amorphous SiO2 with 4.1 OH per nm², band of the antisymmetric C-H stretch of CH3 bonded to Si (4 modes per cell) at the reacting site after the step O-H* + SiMe3(NEt2) → O-SiMe2(NEt2)* + CH4, 1.5 nm² cell / r2SCAN+rVV10 (remark: one small patch, and a learned potential made the glass; the product may have lower forms) / mean length of the bonds involved in the stretch 1.093 Å / k<sub>∥</sub> (Cartesian, interatomic, along the bond) 30.2 eV/Å²